LiCuNbBr7 (C2, monoclinic), gap: HSE06, wavelength: 589, thickness: 500; r2SCAN+rVV10 with independent particles and HSE06's gap; spread of the onset of absorption between polarisations: 0.09 eV; absorption coefficient at 589 nm: 21.94 per μm; limiting solar efficiency of a film 500 nm thick: 29.5 %; electronic permittivity by independent particles: 6.89
NdMg2Pt3Ga3 (Amm2, orthorhombic); r²SCAN; density: 9.97 g/cm³; energy above competing phases: 69 meV/atom; states at Fermi level: 0.35 per eV per atom
Cs2MoBr6 (Fm-3m); r2SCAN+U; volume: 35.8 Å³/atom
Eu2InC (Cmcm, orthorhombic); r²SCAN; volume: 24.2 Å³/atom
tetragonal TlSe (I4/mcm, tetragonal); PBE; density: 7.73 g/cm³; energy above competing phases: 17 meV/atom; cohesive energy: 2.59 eV/atom; vs expt.: density 8.15 g/cm³ (tetragonal)
scheelite-type PbWO4 (I41/a, tetragonal); PBE; net magnetic moment: 0.00 μB/atom
BaCrBr4 (I4/mcm, tetragonal); r2SCAN+rVV10; largest atomic moment: 3.53 μB; magnetisation: 0.00 T; lead of parallel spins over the best other order: -7 meV per magnetic atom
La4Ti3O9S3 (P4/nmm); r2SCANh; volume: 16.3 Å³/atom